Relaxed structures from a DFT study of Ti on Ge's site at the 90° Shockley partial in Ge (Fd-3m)

They can include metastable forms and reference structures, such as a clean host or a free molecule. Learned potentials proposed many of the starting structures, and made any amorphous part.

The defect in the dipole's cell (Ge575Ti, charge +2), relaxed in r2SCAN:
576
Lattice="19.6666 -19.7399 -0.006 21.9507 19.7399 -0.0039 0 0 16.0607" pbc="T T T"
Ge 17.162 -13.575 0.034
Ge 24.1 -13.558 0.039
Ge 19.478 -12.75 0.03
Ge 26.369 -12.689 0.032
Ge 12.451 -10.285 0.028
Ge 10.136 -6.041 0.047
Ge 32.064 6.049 0.047
Ge 34.396 6.949 0.037
Ge 27.42 9.459 -0.001
Ge 29.758 10.293 0.029
Ge 15.837 12.692 0.027
Ge 22.719 12.744 0.03
Ge 18.103 13.563 0.026
Ge 25.03 13.564 0.041
Ge 21.927 -16.856 0.09
Ge 17.249 -16.043 0.066
Ge 7.805 -6.943 0.051
Ge 10.125 -3.519 0.07
Ge 5.28 -2.87 0.107
Ge 33.166 -2.916 0.072
Ge 39.521 -0.428 0.116
Ge 37.093 0.374 0.099
Ge 36.878 2.858 0.057
Ge 9.04 3.028 0.118
Ge 32.057 3.52 0.056
Ge 4.535 3.726 0.098
Ge 17.997 16.02 0.068
Ge 24.923 16.028 0.081
Ge 20.268 16.861 0.072
Ge 2.575 0.419 0.183
Ge 4.933 -0.41 0.261
Ge 9.489 0.65 0.548
Ge 32.407 -0.581 0.695
Ge 11.866 0.664 1.495
Ge 30.155 -0.711 1.669
Ge 16.453 -0.418 1.772
Ge 18.815 0.405 1.837
Ge 25.719 0.433 1.835
Ge 29.776 -10.223 1.944
Ge 32.092 -7.091 1.945
Ge 20.663 -6.167 1.948
Ge 27.508 -6.214 1.933
Ge 27.549 -3.785 1.907
Ge 20.779 -3.702 1.912
Ge 13.735 -3.632 1.901
Ge 29.85 -3.104 1.9
Ge 16.137 -2.868 1.898
Ge 23.11 -2.862 1.907
Ge 23.378 -0.404 1.866
Ge 19.106 2.859 1.896
Ge 26.062 2.881 1.924
Ge 12.307 3.045 1.867
Ge 14.621 3.749 1.882
Ge 21.437 3.7 1.91
Ge 28.455 3.662 1.94
Ge 14.681 6.19 1.925
Ge 21.552 6.165 1.949
Ge 16.983 6.987 1.945
Ge 10.121 7.101 1.943
Ge 20.645 -13.57 2.044
Ge 15.984 -12.751 2.038
Ge 22.942 -12.744 2.039
Ge 15.965 -10.276 2.005
Ge 22.904 -10.286 1.996
Ge 18.295 -9.46 1.994
Ge 25.195 -9.45 1.988
Ge 11.289 -9.422 2.038
Ge 18.333 -6.991 1.955
Ge 25.212 -7.007 1.953
Ge 11.307 -6.912 2.042
Ge 34.354 -6.223 2.018
Ge 13.665 -6.117 1.958
Ge 28.539 6.14 1.981
Ge 30.899 6.928 2.042
Ge 23.88 6.992 1.959
Ge 17.006 9.435 1.982
Ge 30.92 9.437 2.04
Ge 23.917 9.461 1.996
Ge 12.436 10.234 1.95
Ge 19.296 10.277 1.991
Ge 26.244 10.28 2.009
Ge 19.256 12.738 2.027
Ge 26.221 12.755 2.043
Ge 21.55 13.567 2.038
Ge 18.45 -16.855 2.079
Ge 20.75 -16.031 2.084
Ge 13.659 -13.589 2.051
Ge 6.595 -6.145 2.063
Ge 34.294 -3.779 2.058
Ge 6.515 -3.669 2.1
Ge 36.525 -2.885 2.084
Ge 8.834 -2.768 2.115
Ge 40.67 0.414 2.125
Ge 33.358 2.788 2.11
Ge 5.686 2.897 2.115
Ge 35.683 3.673 2.073
Ge 7.91 3.824 2.113
Ge 7.848 6.257 2.051
Ge 21.435 16.03 2.077
Ge 23.729 16.855 2.091
Ge 1.428 -0.423 2.163
Ge 36.106 -0.438 2.216
Ge 6.053 0.444 2.286
Ge 8.432 -0.327 2.483
Ge 33.728 0.346 2.504
Ge 12.933 -0.315 3.579
Ge 29.213 0.325 3.711
Ge 26.839 -0.42 3.814
Ge 15.334 0.42 3.757
Ge 28.628 -7.031 3.943
Ge 30.947 -6.331 3.944
Ge 30.943 -3.931 3.923
Ge 17.286 -3.701 3.914
Ge 24.213 -3.691 3.925
Ge 19.644 -2.879 3.917
Ge 26.526 -2.873 3.908
Ge 12.565 -2.764 3.901
Ge 19.924 -0.422 3.862
Ge 22.269 0.425 3.878
Ge 29.633 2.779 3.927
Ge 15.673 2.867 3.884
Ge 22.564 2.881 3.923
Ge 17.993 3.683 3.906
Ge 24.918 3.712 3.933
Ge 11.258 3.93 3.899
Ge 18.1 6.144 3.946
Ge 11.262 6.332 3.939
Ge 13.579 7.03 3.938
Ge 19.488 -12.742 4.046
Ge 26.367 -12.695 4.047
Ge 12.453 -10.283 4.044
Ge 19.456 -10.277 4.008
Ge 26.335 -10.259 4
Ge 14.792 -9.451 4.009
Ge 21.767 -9.453 3.999
Ge 28.627 -9.449 3.955
Ge 14.825 -6.966 3.97
Ge 21.801 -6.988 3.963
Ge 17.178 -6.169 3.958
Ge 24.11 -6.154 3.956
Ge 25.032 6.179 3.97
Ge 20.409 6.983 3.958
Ge 27.38 6.986 3.987
Ge 13.582 9.45 3.958
Ge 20.444 9.448 3.993
Ge 27.417 9.468 4.019
Ge 15.872 10.265 3.986
Ge 22.754 10.277 4.005
Ge 29.756 10.297 4.046
Ge 15.837 12.706 4.023
Ge 22.722 12.744 4.039
Ge 18.11 13.563 4.039
Ge 21.925 -16.856 4.098
Ge 17.279 -16.023 4.086
Ge 17.174 -13.559 4.052
Ge 24.097 -13.561 4.053
Ge 7.804 -6.94 4.067
Ge 10.136 -6.04 4.062
Ge 10.126 -3.518 4.085
Ge 33.163 -3.011 4.092
Ge 5.283 -2.868 4.116
Ge 36.918 2.883 4.091
Ge 9.038 3.028 4.133
Ge 32.077 3.536 4.085
Ge 4.533 3.723 4.109
Ge 32.068 6.057 4.062
Ge 34.403 6.953 4.053
Ge 25.032 13.565 4.053
Ge 18.008 16.02 4.085
Ge 24.927 16.03 4.09
Ge 20.279 16.862 4.094
Ge 39.603 -0.416 4.164
Ge 2.571 0.419 4.174
Ge 37.242 0.42 4.198
Ge 4.93 -0.408 4.259
Ge 32.703 -0.643 4.576
Ge 9.486 0.651 4.563
Ge 11.862 0.664 5.51
Ge 30.349 -0.654 5.596
Ge 16.454 -0.418 5.794
Ge 25.752 0.425 5.844
Ge 27.53 -6.187 5.947
Ge 20.778 -3.7 5.932
Ge 27.59 -3.747 5.919
Ge 13.735 -3.631 5.918
Ge 29.902 -3.04 5.909
Ge 16.138 -2.868 5.917
Ge 23.108 -2.861 5.929
Ge 23.4 -0.405 5.88
Ge 18.816 0.406 5.868
Ge 19.103 2.861 5.918
Ge 26.076 2.876 5.933
Ge 12.306 3.046 5.882
Ge 28.476 3.649 5.941
Ge 21.434 3.701 5.934
Ge 14.619 3.75 5.898
Ge 14.68 6.192 5.943
Ge 15.968 -10.271 6.021
Ge 22.914 -10.275 6.012
Ge 29.775 -10.229 5.96
Ge 18.297 -9.457 6.011
Ge 25.206 -9.437 6.003
Ge 32.091 -7.098 5.957
Ge 18.334 -6.988 5.972
Ge 25.229 -6.989 5.968
Ge 34.366 -6.256 6.035
Ge 20.663 -6.166 5.966
Ge 13.666 -6.116 5.974
Ge 28.545 6.133 5.987
Ge 21.55 6.166 5.967
Ge 16.984 6.984 5.953
Ge 23.877 6.995 5.98
Ge 10.119 7.097 5.959
Ge 17.01 9.43 5.983
Ge 23.915 9.464 6.014
Ge 12.435 10.229 5.965
Ge 19.301 10.273 6.002
Ge 26.241 10.284 6.029
Ge 19.268 12.732 6.036
Ge 18.476 -16.845 6.099
Ge 20.77 -16.02 6.101
Ge 13.666 -13.582 6.069
Ge 20.656 -13.56 6.06
Ge 15.992 -12.745 6.055
Ge 22.952 -12.735 6.055
Ge 11.291 -9.419 6.053
Ge 11.307 -6.91 6.058
Ge 6.591 -6.139 6.077
Ge 34.306 -3.822 6.075
Ge 6.511 -3.664 6.114
Ge 36.529 -2.892 6.094
Ge 8.831 -2.766 6.13
Ge 40.761 0.43 6.146
Ge 33.38 2.782 6.123
Ge 5.68 2.895 6.13
Ge 35.7 3.683 6.094
Ge 7.906 3.821 6.128
Ge 7.846 6.254 6.067
Ge 30.903 6.931 6.056
Ge 30.921 9.44 6.055
Ge 26.219 12.759 6.06
Ge 21.56 13.563 6.051
Ge 21.454 16.024 6.087
Ge 23.745 16.854 6.105
Ge 1.482 -0.418 6.182
Ge 36.167 -0.436 6.245
Ge 6.038 0.441 6.3
Ge 8.423 -0.325 6.496
Ge 33.792 0.34 6.472
Ge 12.927 -0.315 7.593
Ge 29.31 0.334 7.685
Ge 26.911 -0.41 7.814
Ge 15.325 0.42 7.772
Ge 30.962 -3.925 7.93
Ge 17.29 -3.698 7.933
Ge 24.233 -3.682 7.937
Ge 19.651 -2.876 7.937
Ge 26.551 -2.857 7.92
Ge 12.562 -2.764 7.916
Ge 19.95 -0.42 7.885
Ge 22.311 0.421 7.905
Ge 29.655 2.788 7.939
Ge 15.67 2.867 7.899
Ge 22.576 2.88 7.939
Ge 17.988 3.69 7.924
Ge 24.933 3.703 7.948
Ge 11.256 3.93 7.915
Ge 19.463 -10.27 8.024
Ge 26.338 -10.255 8.016
Ge 14.796 -9.447 8.025
Ge 21.774 -9.446 8.015
Ge 28.63 -9.444 7.97
Ge 14.828 -6.962 7.987
Ge 21.811 -6.981 7.978
Ge 28.635 -7.025 7.958
Ge 30.951 -6.325 7.954
Ge 17.181 -6.166 7.975
Ge 24.121 -6.144 7.971
Ge 18.096 6.152 7.964
Ge 25.036 6.173 7.985
Ge 11.26 6.332 7.956
Ge 13.576 7.034 7.956
Ge 20.407 6.986 7.975
Ge 27.386 6.975 8
Ge 20.443 9.449 8.01
Ge 13.579 9.456 7.978
Ge 27.419 9.461 8.032
Ge 15.882 10.236 7.995
Ge 22.752 10.279 8.024
Ge 15.862 12.663 8.023
Ge 18.124 13.55 8.047
Ge 21.928 -16.855 8.121
Ge 17.295 -16.014 8.103
Ge 17.185 -13.552 8.068
Ge 24.099 -13.558 8.07
Ge 19.497 -12.735 8.062
Ge 26.369 -12.691 8.063
Ge 12.457 -10.277 8.059
Ge 7.801 -6.934 8.079
Ge 10.135 -6.038 8.077
Ge 10.123 -3.516 8.1
Ge 33.193 -3.045 8.101
Ge 5.283 -2.868 8.137
Ge 36.941 2.885 8.106
Ge 9.036 3.028 8.149
Ge 32.094 3.54 8.093
Ge 4.535 3.725 8.129
Ge 32.079 6.063 8.073
Ge 34.412 6.96 8.07
Ge 29.753 10.305 8.056
Ge 22.721 12.745 8.059
Ge 25.032 13.567 8.073
Ge 18.031 16.005 8.081
Ge 24.926 16.031 8.112
Ge 20.298 16.856 8.098
Ge 39.681 -0.415 8.159
Ge 2.579 0.421 8.211
Ge 37.357 0.431 8.173
Ge 4.935 -0.408 8.289
Ge 32.742 -0.669 8.515
Ge 9.479 0.65 8.578
Ge 11.858 0.662 9.525
Ge 30.425 -0.624 9.613
Ge 16.45 -0.417 9.803
Ge 20.795 -3.694 9.948
Ge 27.614 -3.73 9.933
Ge 13.732 -3.63 9.932
Ge 29.927 -3.005 9.909
Ge 16.134 -2.866 9.93
Ge 23.133 -2.854 9.947
Ge 23.469 -0.403 9.906
Ge 18.809 0.409 9.872
Ge 25.86 0.415 9.884
Ge 19.104 2.864 9.929
Ge 26.096 2.874 9.95
Ge 12.304 3.043 9.897
Ge 14.618 3.749 9.913
Ge 21.436 3.703 9.944
Ge 15.974 -10.266 10.037
Ge 22.918 -10.271 10.028
Ge 29.776 -10.221 9.977
Ge 18.303 -9.452 10.027
Ge 25.211 -9.429 10.019
Ge 32.091 -7.073 9.979
Ge 18.342 -6.984 9.988
Ge 25.24 -6.979 9.983
Ge 34.393 -6.311 10.029
Ge 20.673 -6.16 9.982
Ge 27.542 -6.172 9.961
Ge 13.665 -6.114 9.989
Ge 34.367 -3.9 10.039
Ge 28.491 3.637 9.961
Ge 28.552 6.126 10.003
Ge 14.679 6.189 9.957
Ge 21.55 6.169 9.982
Ge 16.981 6.989 9.976
Ge 23.879 6.994 9.993
Ge 10.12 7.103 9.976
Ge 17.006 9.436 10.013
Ge 23.916 9.462 10.029
Ge 12.432 10.246 9.986
Ge 19.3 10.271 10.02
Ge 26.243 10.281 10.043
Ge 18.468 -16.85 10.124
Ge 20.764 -16.022 10.122
Ge 13.677 -13.576 10.083
Ge 20.656 -13.56 10.078
Ge 15.999 -12.739 10.071
Ge 22.952 -12.732 10.072
Ge 11.291 -9.415 10.067
Ge 11.306 -6.908 10.072
Ge 6.592 -6.142 10.095
Ge 6.511 -3.667 10.134
Ge 36.564 -2.912 10.086
Ge 8.831 -2.767 10.148
Ge 33.403 2.797 10.128
Ge 5.684 2.897 10.148
Ge 35.717 3.689 10.11
Ge 7.908 3.825 10.146
Ge 7.847 6.258 10.084
Ge 30.9 6.949 10.056
Ge 30.919 9.451 10.061
Ge 19.264 12.727 10.055
Ge 26.219 12.756 10.076
Ge 21.556 13.564 10.071
Ge 21.446 16.026 10.11
Ge 23.738 16.855 10.127
Ge 1.468 -0.418 10.216
Ge 36.313 -0.442 10.19
Ge 40.738 0.424 10.192
Ge 6.044 0.443 10.323
Ge 33.986 0.367 10.279
Ge 8.425 -0.326 10.516
Ge 12.928 -0.315 11.608
Ge 29.537 0.294 11.837
Ge 15.327 0.42 11.785
Ge 17.288 -3.698 11.943
Ge 19.648 -2.876 11.945
Ge 12.562 -2.764 11.931
Ge 26.584 -2.847 11.946
Ge 19.939 -0.42 11.882
Ge 27.048 -0.416 11.869
Ge 22.294 0.423 11.89
Ge 15.671 2.867 11.913
Ge 22.577 2.881 11.948
Ge 17.989 3.689 11.938
Ge 11.257 3.929 11.93
Ge 19.461 -10.274 12.04
Ge 26.348 -10.24 12.032
Ge 14.796 -9.445 12.039
Ge 21.775 -9.445 12.031
Ge 28.641 -9.422 11.987
Ge 14.828 -6.962 12.001
Ge 21.817 -6.98 11.995
Ge 28.653 -6.993 11.976
Ge 30.966 -6.259 11.979
Ge 17.181 -6.166 11.988
Ge 24.131 -6.139 11.988
Ge 30.962 -3.831 11.967
Ge 24.256 -3.676 11.956
Ge 33.27 -3.121 12.041
Ge 29.683 2.781 11.957
Ge 24.936 3.704 11.956
Ge 18.097 6.15 11.981
Ge 25.038 6.173 11.996
Ge 11.261 6.331 11.97
Ge 13.577 7.031 11.968
Ge 20.407 6.987 11.991
Ge 27.39 6.972 12.013
Ge 13.58 9.451 11.989
Ge 20.442 9.451 12.028
Ge 27.42 9.458 12.047
Ge 15.874 10.253 12.027
Ge 22.752 10.278 12.039
Ge 21.93 -16.853 12.139
Ge 17.271 -16.03 12.125
Ge 17.174 -13.563 12.086
Ge 24.103 -13.552 12.086
Ge 19.489 -12.741 12.08
Ge 26.374 -12.681 12.079
Ge 12.458 -10.272 12.072
Ge 7.803 -6.941 12.098
Ge 10.135 -6.04 12.093
Ge 10.123 -3.518 12.117
Ge 36.912 2.859 12.139
Ge 32.081 3.594 12.081
Ge 4.538 3.729 12.145
Ge 32.076 6.096 12.062
Ge 34.411 6.968 12.078
Ge 29.757 10.295 12.076
Ge 15.843 12.688 12.072
Ge 22.719 12.744 12.076
Ge 18.116 13.544 12.066
Ge 25.03 13.565 12.088
Ge 18.014 15.992 12.107
Ge 24.924 16.029 12.129
Ge 20.279 16.855 12.123
Ge 5.28 -2.869 12.155
Ge 39.619 -0.421 12.205
Ge 2.576 0.421 12.235
Ge 9.037 3.028 12.165
Ge 33.329 -0.731 12.338
Ge 4.932 -0.409 12.308
Ge 37.262 0.391 12.262
Ge 9.484 0.65 12.595
Ge 11.861 0.663 13.541
Ge 16.453 -0.418 13.816
Ge 25.789 0.415 13.839
Ge 13.734 -3.632 13.947
Ge 16.136 -2.867 13.944
Ge 23.117 -2.86 13.95
Ge 30.671 -0.492 13.931
Ge 23.422 -0.406 13.886
Ge 18.814 0.407 13.882
Ge 19.105 2.862 13.943
Ge 12.306 3.045 13.912
Ge 14.62 3.749 13.928
Ge 22.924 -10.265 14.043
Ge 29.774 -10.226 13.99
Ge 18.292 -9.462 14.04
Ge 25.219 -9.415 14.035
Ge 32.081 -7.089 13.988
Ge 18.334 -6.993 14
Ge 25.259 -6.96 14
Ge 20.664 -6.167 13.993
Ge 13.665 -6.116 14.004
Ge 27.567 -6.135 13.983
Ge 20.784 -3.701 13.955
Ge 27.672 -3.679 13.961
Ge 29.997 -2.898 13.986
Ge 26.091 2.869 13.957
Ge 28.493 3.632 13.973
Ge 21.437 3.702 13.955
Ge 28.552 6.12 14.016
Ge 14.68 6.19 13.972
Ge 21.551 6.167 13.996
Ge 16.982 6.989 13.992
Ge 23.88 6.993 14.005
Ge 10.119 7.099 13.988
Ge 17.005 9.436 14.031
Ge 23.916 9.462 14.043
Ge 12.429 10.235 13.992
Ge 19.297 10.276 14.039
Ge 18.466 -16.853 14.136
Ge 20.762 -16.022 14.136
Ge 13.644 -13.603 14.095
Ge 20.656 -13.56 14.093
Ge 15.973 -12.76 14.084
Ge 22.953 -12.728 14.087
Ge 15.961 -10.281 14.051
Ge 11.29 -9.421 14.083
Ge 11.307 -6.912 14.088
Ge 34.354 -6.263 14.084
Ge 6.593 -6.144 14.11
Ge 34.31 -3.831 14.129
Ge 6.512 -3.669 14.149
Ge 36.537 -2.905 14.103
Ge 35.887 -0.515 14.118
Ge 33.281 2.743 14.084
Ge 35.628 3.652 14.114
Ge 7.847 6.256 14.098
Ge 30.907 6.924 14.082
Ge 30.922 9.433 14.083
Ge 26.244 10.28 14.056
Ge 19.258 12.735 14.078
Ge 26.22 12.755 14.091
Ge 21.552 13.563 14.087
Ge 21.439 16.023 14.126
Ge 23.731 16.853 14.143
Ge 8.831 -2.768 14.163
Ge 1.456 -0.422 14.235
Ge 40.719 0.418 14.21
Ge 5.684 2.896 14.163
Ge 7.908 3.823 14.16
Ge 6.046 0.442 14.339
Ge 8.428 -0.326 14.532
Ti 33.282 0.225 14.559
Ge 12.931 -0.316 15.622
Ge 29.174 0.333 15.769
Ge 15.33 0.42 15.799
Ge 12.564 -2.765 15.946
Ge 19.939 -0.423 15.895
Ge 26.815 -0.408 15.876
Ge 22.293 0.421 15.901
Ge 15.672 2.866 15.928
Ge 11.258 3.931 15.944
Ge 26.34 -10.252 16.046
Ge 21.766 -9.454 16.043
Ge 28.632 -9.439 16
Ge 14.825 -6.968 16.016
Ge 21.804 -6.989 16.005
Ge 28.639 -7.018 15.99
Ge 30.956 -6.316 15.993
Ge 17.178 -6.169 16.002
Ge 24.114 -6.15 15.999
Ge 30.973 -3.912 15.977
Ge 17.287 -3.701 15.958
Ge 24.225 -3.69 15.962
Ge 19.648 -2.879 15.958
Ge 26.538 -2.861 15.951
Ge 29.612 2.775 16.01
Ge 22.574 2.879 15.961
Ge 17.991 3.687 15.952
Ge 24.932 3.703 15.965
Ge 18.098 6.149 15.995
Ge 25.038 6.172 16.01
Ge 11.261 6.332 15.984
Ge 13.578 7.033 15.982
Ge 20.408 6.986 16.005
Ge 27.389 6.974 16.024
Ge 13.578 9.454 16.002
Ge 20.442 9.45 16.043
Ge 15.872 10.256 16.042
Ge 19.453 -10.283 16.052
Ge 14.79 -9.453 16.054
Ge 22.752 10.278 16.053
